DFT results

1. cyclo[C(CO)CHCHCHCH] adsorbed on Rh(211): rev-vdW-DF2 shortest O–Rh bond length between adsorbate and surface 2.11 Å, shortest C–Rh bond length between adsorbate and surface 2.04 Å, length of the O–C bond in the adsorbed state 1.28 Å, length of the longest C-C bond within the adsorbed species 1.48 Å